interstitial C at the MoSi2(110)/TaN(0001) coincidence interface (tetragonal MoSi2, Ta-terminated WC-type TaN), area per solute 0.71 nm², supercell with 4:9 surface cells, rotation angle 0.1°, in-plane strains in TaN of 2.8% and 2.5%
functional: GGA-PBEsol
remark: the same calculation in r2SCAN missed its lab check; an idealized interface, with no sites tried inside the TaN; a lower, rearranged form isn't counted; the conductor would break within itself first
effect of solute on work of separation, per solute atom, Rice-Wang (positive = cohesion-enhancing, negative = embrittling), MoSi2-side fracture surface carrying the solute: 0.13 eV

interstitial H at the (211) twin boundary in C11b MoSi2, 0.85 nm² per solute atom
functional: GGA-PBEsol
remark: not checked against measurements
Rice-Wang strengthening energy per solute atom (positive = strengthening, negative = embrittling), solute left at its as-cleaved site: -0.80 eV

oxygen segregated at the Mo(110)∥Ru(0001) coincidence interface, 1 solute per 1.05 nm², 15:16 surface unit cell match, twist angle 24.7°, Ru strain 3% and 0.9%
functional: RPBE
remark: the same calculation in r2SCAN missed its lab check; an idealized interface, with no sites tried inside the Ru
ΔW_sep per solute atom (Rice-Wang), solute on the Mo fracture surface, negative for embrittlement: -3.14 eV

O solute atom at the Σ3 (112) symmetric tilt grain boundary about [1-10] in fcc Al, 0.78 nm² per solute atom
functional: GGA-PBEsol
remark: only its sign in r2SCAN was checked against measurements
free-surface minus interface segregation energy per solute atom (Rice-Wang, negative = embrittling), with the most stable site on either fracture surface: -0.60 eV